* surface-bound MoOI<sub>2</sub> on (10-11)-oriented hexagonal MoSi<sub>2</sub> with silicon termination: rev-vdW-DF2 change in zero-point energy upon adsorption 0.04 eV, sum of net atomic Bader charges over the adsorbate -1.27 e, change in work function due to adsorption of one adsorbate per 1.07 nm² 0.18 eV, highest-frequency harmonic mode of the adsorbate 610 1/cm
* MoO<sub>2</sub>Cl<sub>2</sub>_ads on molybdenum (111): rev-vdW-DF2 (remark: some starts fell apart, so it may be short-lived) change in zero-point energy upon adsorption 0.01 eV, sum of net atomic Bader charges over the adsorbate -2.15 e, change in work function due to adsorption of one adsorbate per 1.2 nm² 0.29 eV, highest-frequency harmonic mode of the adsorbate 633 1/cm